r²SCAN predicts that Sn on Pt's site at the intrinsic stacking fault on (111) in Pt [Fm-3m] (remark: not checked against measurements) has an E_seg at the site nearest the fault plane, negative for binding of -0.137 eV.
PBEsol on rescaled r²SCAN geometries (VASP) predicts that interstitial H at the triple Shockley stacking fault (5,3) on (0001) in SiC [P63mc] (4H polytype, Zhdanov numbers counted towards the Si face, charge +1) (remark: not checked against measurements; a relaxation didn't converge; uncertain by about 0.01 eV from the potential step across the fault) has an energy of segregation from the guest's lower-energy side of the polar fault to its preferred site within or next to the fault (negative when bound) of 0.067 eV.
PBEsol on rescaled r²SCAN geometries (VASP) predicts that a substitutional antimony atom occupying the silicon site at the (0001) stacking fault of type I3 (T2) in hexagonal Si [#194] (q = +1) (remark: not checked against measurements) has an E_seg at the site nearest the fault plane, negative for binding of -0.008 eV.
r²SCAN (VASP) predicts that Cd on Al's site at the coherent twin boundary on (111) in Al [Fm-3m] (remark: not checked against measurements) has an E_seg at the site nearest the fault plane, negative for binding of -0.027 eV.
PBEsol on rescaled r²SCAN geometries (VASP) predicts that interstitial Cu atom at a coherent twin interface on the (111) plane of cubic GaAs [#216] (rotation-type twin, total supercell charge +1) (remark: not checked against measurements; uncertain by about 0.005 eV from the potential step across the fault) has a minimum segregation energy over sites in the planar fault, for the side of the polar fault on which the defect has the lower energy, negative if bound to the fault of 0.001 eV.
r²SCAN predicts that substitutional Mn on the Sc site at a superlattice intrinsic stacking fault on the (111) plane in cubic Al₃Sc [#221] (fault vector 1/3[1̄1̄2]) (remark: not checked against measurements; the reference site may not be converged) has an E_seg at the site nearest the fault plane, negative for binding of -0.182 eV and a Δγ per 1% of sites (dilute random solution estimate) of -2.7 mJ/m².
r²SCAN predicts that the molybdenum vacancy at the unstable stacking fault (USF) on (112) for a slip vector of 1/2[111̄] in cubic Mo [#229] (remark: not checked against measurements; may be too low, as whole planes slid) has an E_seg at the site nearest the fault plane, negative for binding of -1.690 eV.
r²SCAN gives Rh on Ru's site at the coherent twin boundary on (10-12) in Ru [P63/mmc] (remark: not checked against measurements) a ΔE_seg (smaller-volume site in the fault plane, negative = segregation favored) of 0.037 eV and an E_seg at the most stable site near the fault, negative for binding of -0.083 eV.
r²SCAN predicts that Al-site Ti at the (111) ISF in cubic AlAs [#216] (q = +1) (remark: not checked against measurements) has a dopant segregation energy at the site closest to the fault plane, taken from the side of the polar fault with the lower dopant energy, negative values meaning segregation is favored of -0.019 eV.
RPBE on rescaled rev-vdW-DF2 geometries predicts that bromine substituted for one silicon atom 2.6 Å beneath the silicon-terminated (011) surface of RhSi with the MnP-type structure (b < a < c setting) (remark: the same calculation in rev-vdW-DF2 missed its lab check on pure metals; reference state: a whole plane shifted sideways, so it may depend on the slab's size) has an E_segr from a like site at 4.2 Å depth to this site (negative if exothermic) of 0.59 eV.
r²SCAN predicts that Co on Ni's site at the antiphase boundary on (110) in NiAl [Pm-3m] (with a shift of 1/2[1-11], after sliding sideways from the ideal structure) (remark: not checked against measurements) has an E_seg at the site nearest the fault plane, negative for binding of 0.151 eV and an E_seg at the most stable site near the fault, negative for binding of -0.014 eV.
RPBE on r²SCAN geometries predicts that Sb on Ir's site at the intrinsic stacking fault on (111) in Ir [Fm-3m] (remark: not checked against measurements) has an E_seg at the site nearest the fault plane, negative for binding of -0.248 eV.
HSE06 on r²SCAN geometries gives Cd_Al at the (0001) I2 stacking fault in hexagonal AlN [#186] (q = -1) (remark: not checked against measurements) a dopant segregation energy at the site closest to the fault plane, taken from the side of the polar fault with the lower dopant energy, negative values meaning segregation is favored of 0.040 eV and a dopant segregation energy at the most favorable site near the fault, taken from the side of the polar fault with the lower dopant energy, negative values meaning segregation is favored of -0.062 eV.
r²SCAN gives Cu occupying an interstitial site at the (112̄0)-plane prismatic SF in hexagonal GaN [#186] (displacement vector 1/2[11̄01], charge state +1) (remark: not checked against measurements) a segregation energy at the lowest-energy site in the fault (negative = bound) of -2.462 eV.
HSE06 on r²SCAN geometries (VASP) predicts that antimony on an arsenic site at a coherent twin boundary (CTB) on (111) in cubic BAs [#216] (rotation-type twin, total supercell charge 0) (remark: not checked against measurements) has an E_seg at the site nearest the fault plane, negative for binding of -0.060 eV.
r²SCAN predicts that interstitial Cu at the intrinsic stacking fault on (111) in GaSb [F-43m] (charge +1) (remark: not checked against measurements) has a minimum segregation energy over sites in the planar fault, for the side of the polar fault on which the defect has the lower energy, negative if bound to the fault of -0.094 eV.
rev-vdW-DF2 predicts that one Mg atom filling a single Si vacancy 3.0 Å beneath the Co/Si-terminated (100) facet of CoSi (remark: this method missed its lab check on pure metals) has an E_segr from a like site at 4.4 Å depth to this site (negative if exothermic) of 0.01 eV.
PBEsol on r²SCAN geometries predicts that interstitial O atom at a coherent twin interface on the (111) plane of cubic Cu [#225] (remark: not checked against measurements) has a segregation energy at the lowest-energy site in the fault (negative = bound) of -0.142 eV.
HSE06 on r²SCAN geometries predicts that substitutional Be on the In sublattice at an anti-phase boundary on (110) in cubic InAs [#216] (after in-plane rigid-body translation from the ideal configuration, in the -1 charge state) (remark: not checked against measurements; the reference site may not be converged) has an E_seg at the site nearest the fault plane, negative for binding of 0.111 eV and an E_seg at the most stable site near the fault, negative for binding of 0.042 eV.
r²SCAN (VASP) gives Sc on In's site at the intrinsic stacking fault on (111) in InP [F-43m] (charge 0) (remark: not checked against measurements) an E_seg at the site nearest the fault plane, negative for binding of -0.054 eV and a change in the fault energy per 1% of sites (of the In sites, estimated for a dilute random solution) of -1.2 mJ/m².
PBEsol on r²SCAN geometries gives tin on a rhodium site at a coherent twin boundary (CTB) on (111) in cubic Rh [#225] (remark: not checked against measurements) an E_seg at the site nearest the fault plane, negative for binding of -0.049 eV and an E_seg at the most stable site near the fault, negative for binding of -0.049 eV.
rev-vdW-DF2 gives Al in place of one Si atom 2.1 Å below the Sc-terminated ScSi(010) surface (axes c < a < b) (remark: this method missed its lab check on pure metals; run without spin, though it may be magnetic; reference state: run without spin, though it may be magnetic) an E_segr from a like site at 5.4 Å depth to this site (negative if exothermic) of -0.11 eV.
r²SCAN predicts that Ca on Zn's site at the I1 stacking fault on (0001) in ZnO [P63mc] (charge 0) (remark: not checked against measurements) has an E_seg at the site nearest the fault plane, negative for binding of -0.017 eV and a Δγ per 1% of sites (dilute random solution estimate) of 1.3 mJ/m².
r²SCAN (VASP) gives Al on Ge's site at the intrinsic stacking fault on (111) in Ge [Fd-3m] (charge -1) (remark: not checked against measurements) an E_seg at the site nearest the fault plane, negative for binding of 0.003 eV and an E_seg at the most stable site near the fault, negative for binding of -0.003 eV.
HSE06 on r²SCAN geometries (VASP) predicts that interstitial H atom at a coherent twin interface on the (111) plane of cubic GaP [#216] (rotation-type twin, total supercell charge +1) (remark: not checked against measurements; uncertain by about 0.005 eV from the potential step across the fault) has a minimum segregation energy over sites in the planar fault, for the side of the polar fault on which the defect has the lower energy, negative if bound to the fault of -0.039 eV.
r²SCAN gives Zn_Os at the (0001) I2 stacking fault in hexagonal Os [#194] (remark: not checked against measurements; the reference site may not be converged) an E_seg at the site nearest the fault plane, negative for binding of -0.580 eV.
RPBE on rescaled rev-vdW-DF2 geometries predicts that substitutional O on the Ta site 0.6 Å below the N-terminated ε-TaN(101̄1) surface (O shifts off the site during geometry optimization) (remark: the same calculation in rev-vdW-DF2 missed its lab check on pure metals; metastable, as the impurity lies over 1 eV lower away from the site; reference state: metastable, as a structure with a displaced host atom lies over 1 eV lower) has an E_segr from a like site at 3.7 Å depth to this site (negative if exothermic) of -2.38 eV.
rev-vdW-DF2 predicts that substitutional N at the Ni site 0.7 Å below the Si-terminated NiSi₂(111) surface (N shifts off the site during geometry optimization) (remark: this method missed its lab check on pure metals; reference state: a whole plane shifted sideways, so it may depend on the slab's size) has an E_segr from a like site at 3.8 Å depth to this site (negative if exothermic) of -0.37 eV.
PBEsol on r²SCAN geometries predicts that V on Ru's site at the antiphase boundary on (112) in RuAl [Pm-3m] (with a shift of 1/2[11-1], after sliding sideways from the ideal structure) (remark: not checked against measurements; the guest's magnetic state differs between sites; this method finds another magnetic state) has an E_seg at the site nearest the fault plane, negative for binding of -1.284 eV.